Simulation summary

At the r2SCAN on HSE06 geometries level, tin incorporated on the zirconium sublattice (Sn_{Zr}) in baddeleyite (zirconia) (charge +1, spin 1/2, about C1 symmetry, nucleus: Zr with 7 O at 2.04 to 2.25 Å, 2.22 Å from the atom with the most spin) (remark: the isotropic part is numerically unsure by about 3 MHz; the isotropic part lacks core polarization; in a test radical the isotropic part was over 25% off the all-electron value) shows an isotropic hyperfine parameter a for zirconium-91 of 8.09 MHz.
At the ωB97X-D3(BJ) level, gaseous ZnMe(CF3) (name: methyl(trifluoromethyl)zinc) shows a zero-point energy correction of 1.334 eV.
At the PBE0-D3(BJ)//ωB97X-D3(BJ) level, the gas-phase dissociative electron attachment e⁻ + Mo(NCMe)2 → Mo(NCMe)⁻ + MeCN (NCMe: acetonitrile) (remark: not checked against measurements; a ground state's spin is unsure) shows a thermodynamic threshold (T = 0 K) of -0.42 eV.
According to DFT (r2SCAN), Mg migration by the interstitial mechanism in anatase TiO2 (I41/amd) (path: the lowest for long-range travel, charge +2) (remark: not checked against measurements) has a ΔP_min, lowest principal value of the transition-state elastic dipole tensor less the orientational average of the ground-state one (P > 0 for expansion) of -8.2 eV, a second-largest eigenvalue of the migration dipole tensor P_sad − ⟨Pgs⟩, ground state averaged over its orientations, positive sign for dilation of 3.9 eV and a largest principal value of the saddle-point elastic dipole tensor relative to the orientationally averaged ground-state dipole tensor (positive for lattice expansion) of 7.2 eV.
At the DFT (r2SCAN) level, an O atom (bonded to 1 In and 2 Ga; 2.97 Å from the defect) at interstitial H (charge +1; as a hydroxyl; nearest metals Ga at 2.4 Å, Ga at 2.7 Å, In at 2.8 Å, Ga at 3.1 Å and Ga at 3.4 Å) in amorphous 3:2:1 indium-gallium-zinc oxide (remark: such values missed their lab check; a learned potential made the glass) shows an electric quadrupole coupling constant C_Q of the O-17 nucleus of 5.99 MHz and an asymmetry parameter η of the electric field gradient tensor of 0.24.
At the DFT (r2SCAN) level, an O atom (bonded to 2 In and 1 Ga; 2.80 Å from the defect) at an O vacancy holding one H (charge -1; as H on metal; the missing O was bonded to 4 In; nearest metals In at 2.0 Å, In at 2.1 Å, In at 2.2 Å, In at 2.8 Å and Ga at 3.3 Å) in amorphous ternary oxide containing indium and gallium in a mole ratio of 1 to 2 (remark: such values missed their lab check; a learned potential made the glass; metals trap two of the electrons, and in HSE06 such forms are almost never as stable as charge +1) shows an electric quadrupole coupling constant C_Q of the O-17 nucleus of 5.52 MHz and an asymmetry parameter η of the electric field gradient tensor of 0.10.
According to harmonic transition-state theory on optB88-vdW//rev-vdW-DF2, the reaction Ir(CH2CHCH2)2* → Ir(CH2CHCH2)* + CH2CHCH2* on Si-terminated IrSi(011) (axes b < a < c) (remark: the same calculation in rev-vdW-DF2 missed its lab check on barriers; the barrier may be too low, as DFT didn't follow the whole path) has a lg(k_fwd/s⁻¹) at 200 °C of 10.8, a lg(k_fwd/s⁻¹) at 300 °C of 11.4, a lg(k_fwd/s⁻¹) at 400 °C of 11.8 and a log10 of the backward rate constant in site⁻¹ s⁻¹ at 300 °C and unit coverages of 5.3.
According to transition-state theory on r2SCAN+rVV10 with rev-vdW-DF2's prefactor, a single Rh adatom on bare tetragonal W2N(001), of the β-Mo2N type (remark: this method missed its lab check on barriers; the slab's magnetism may be an artefact; the surface is metastable, as it has a lower form) has a hopping rate per path in the second easiest direction at 25 °C of 3.4e-08 s⁻¹, a hopping rate per path in the second easiest direction at 100 °C of 0.00028 s⁻¹, a hopping rate per path in the second easiest direction at 250 °C of 8.2 s⁻¹ and a hopping rate per path in the second easiest direction at 400 °C of 2500 s⁻¹.
At the DFT (r2SCAN) level, an O atom (neighbours In at 2.07 Å (which has 5 O), In at 2.09 Å (6 O), In at 2.20 Å (6 O); 3.6 Å from the defect) at an O vacancy (charge 0; the missing O was bonded to 2 In, 1 Ga and 1 Zn; nearest metals In at 1.6 Å, In at 2.0 Å, Zn at 2.5 Å, Ga at 2.8 Å and Zn at 3.6 Å) in amorphous 5:1:3 indium-gallium-zinc oxide (remark: not checked against measurements; a learned potential made the glass; with the core hole its sign may differ) shows a ΔEB(O 1s, initial state) with respect to the pristine-film O average of -0.22 eV and an O 1s BE shift (initial state only, same atom, defective minus pristine) of -0.48 eV.
According to ωB97M-V/SMD//B3LYP-D4, Si-Si bond oxidation by peracetic acid in water (Si cluster model SiH2(OH)-Si(SiH3)3) (multistep oxidation in 1 M etchant with 3 extra explicit solvent waters) (remark: this method missed its lab check) has a gas-phase electronic component of the free-energy barrier at 25 °C of 4.0 kJ/mol, a continuum solvation contribution to the Gibbs energy of activation at 25 °C of 3.5 kJ/mol, a ΔZPE term of the free-energy barrier ΔG‡ at 25 °C of 8.5 kJ/mol, a thermal enthalpy term in the activation free energy at 25 °C of -4.4 kJ/mol and an entropic component of the activation free energy (−TΔS, 25 °C) of 66.1 kJ/mol.
According to ωB97M-V//r2SCAN+rVV10 with a CCSD(T) cluster correction, the reaction O-SiMe2(NMe2)* + H2O → O-SiMe2(OH)* + HNMe2 (co-reactant's ligand exchange; following O-H* + SiMe2(NMe2)2 → O-SiMe2(NMe2)* + HNMe2; the grafted Si is bonded to one O of the surface) on amorphous SiO2 with 4.1 OH/nm² (lateral cell area of 1.45 nm²) (remark: not checked against measurements; one patch of a glass that a learned potential made) has an adsorption energy prior to reaction, negative for binding of -0.51 eV, a ΔE_rxn from the separated reactants to the separated products of -0.41 eV, an energy change from separated reactants to products still adsorbed on the surface of -0.76 eV and a product desorption energy of 0.35 eV.
According to rev-vdW-DF2//r2SCAN+rVV10, a full inhibitor layer of FC6H4NH2 (bound by FC6H4NH2 → C6H5NF* + ½ H2) on clean (110) facet of W (1.48 nm² supercell, coverage of 2.7 molecules/nm²) (remark: r2SCAN+rVV10 missed its lab check on layers' densities and losses) has a mean ΔEr per molecule of -2.34 eV and a reaction energy for refilling the vacancy left by the most weakly bound molecule of -2.02 eV.
According to ωB97M-V//ωB97X-D3(BJ), electron-impact ion-pair formation from gas-phase NbF5 giving NbF4⁺ and F⁻ (remark: not checked against measurements) has a thermodynamic threshold (T = 0 K) of 10.15 eV.
At the r2SCAN-D4//ωB97X-D3(BJ) level, the gas-phase reaction Si(CH3)3(NHSi(CH3)3) + cyclo[OSiH2OSiH2OSiH2OSiH2] → Si(CH3)3(NHSiH2OSiH2OSiH2OSiH2OSi(CH3)3) (second reactant: a molecular model of a siloxane ring of four Si; surface modeled: silica) (remark: not checked against measurements) shows an enthalpy change from reactants to products at 298 K of -41.0 kJ/mol.
At the PBE0-D3(BJ)//ωB97X-D3(BJ) level, the gas-phase dissociative ionization e⁻ + AlMe(OAc) → AlMe⁺ + OAc + 2 e⁻ (remark: not checked against measurements) shows a thermodynamic threshold (T = 0 K) of 11.79 eV.
At the ωB97M-V/SMD//B3LYP-D4 level, the aqueous cleavage of the Ga-As bond of Ga(OH)2(H2O)-AsH2 (a cluster model of GaAs) by acid hydrolysis with H3O⁺ (1 further explicit water, etchant at 1 mol/L, hydrolysis) (remark: this method missed its lab check; the vibrations don't confirm a saddle; includes the metal's uptake of water; the metal may hold too few waters; with so few waters the separated reactants lie too high, so the etchant seems too reactive) shows a ΔE_elec of the Ga–As bond-breaking transition state TS2 vs. separated reactants of -50.5 kJ/mol.
According to DFT (r2SCAN), Cu_Ti substitutional defect in amorphous TiB2 (arithmetic mean over sites) (remark: not checked against measurements; a learned potential made the glass; sites were chosen for an easy hop of the host's atom) has a hopping barrier to a neighbouring vacant Ti site of 0.48 eV.
At the B3LYP-D4/C-PCM with no outer waters level, C10H15N2O8⁻ in aqueous solution (singlet, protonated at amine N ×2 and carboxyl O; ligand, in any protonation state: ethylenediaminetetraacetate) shows a largest harmonic wavenumber of 3685 cm⁻¹.
According to HISS, oxygen vacancy in amorphous gallium–zinc oxide (Ga:Zn atomic ratio 1:1) (sample #8 (162 atoms), Fermi level at the CBM, relative to ½O2) (remark: a learned potential made the glass; not checked against measurements) has an E_f + Em (lowest formation energy, long-range migration barrier), q = +2 of 6.14 eV.
According to RPBE-D3//r2SCAN+rVV10, HBr adsorbed on bare bixbyite-structured In2O3(111) (molecularly adsorbed at 0.56 per nm²) (remark: not checked against measurements; at best metastable, as a reacted form is lower in r2SCAN+rVV10) has an adsorbate binding energy Eb (more negative = stronger binding) of -0.38 eV.
At the rev-vdW-DF2 level, SiFI3 adsorbed on Si-terminated TaSi2(10-12) (remark: this method missed its lab check) shows an adsorption energy ΔE_ads (exothermic negative) of -0.66 eV and an E_f (vs. HF(g), SiH4(g), HI(g), H2(g)) of -3.82 eV.
According to DFT (r2SCAN), fluorite-type NiSi2(111) (Si termination) annealed after random deposition of 7.3 nitrogen atoms per nm² (ensemble average of 2 samples, bulk truncated with the top layer 0.78 Å above the next (Ni) layer, lateral cell area 151 Å²) has a d_Ni-N (mean, added atom–substrate bonds) of 2.07 angstrom and a d_Si-N (mean, added atom–substrate bonds) of 1.71 angstrom.
According to HSE06 ΔSCF, a Si atom (bonded to 1 H at 1.65 Å, 1 O at 1.72 Å and 3 Si at 2.39 to 2.43 Å; bonded to the added H; 2.1 Å into the Si from the interface) at interstitial H (charge -1; 3.1 Å into the Si from the interface) in a stack of model 2 of the SiO2/Si(001) interface (remark: atoms' shifts narrowly missed their lab check; one small model of the interface; the frozen core made Si's shifts 12% too large in test molecules) has a Si 2p core-level shift relative to the mean binding energy inside defect-free Si of 0.27 eV.
According to rev-vdW-DF2//r2SCAN+rVV10, the etch step (*Si)SiF3 + HCl(g) → *SiH + SiClF3(g) (HCl breaking the last Si-Si back bond; once the site has reacted with 2 HF) on (111) surface of silicon with one H atop every top-layer Si atom (A = 1.15 nm² per surface cell) (remark: not checked against measurements; a better way to the gas may need less; other bonds change too; the product probably lies well above its usual form) has an E_des of the gaseous product of 0.25 eV.